Simulation summary

At the DFT (r2SCAN) level, an orthorhombic Cu₂GeSe₃(010) slab (space group No. 44) (d_slab = 5.8 Å) shows a mean nearest-neighbor separation of 2.340 angstrom, a geometric slab thickness excluding atomic radii of 4.122 angstrom and a minimum interatomic distance of 2.334 angstrom. According to HSE06+D3(BJ), a sheet of AgC2S2O6F6 (space group P-1) (2 layers) (remark: doubtful) has a work function φ of 7.46 eV.